Computed values

We ran r²SCAN on Y substituting for Ti in delta′-Ti2N (I41/amd) (1 in 20) and found that its DOS within ~0.4 eV of E_F is 0.482 states/eV per atom.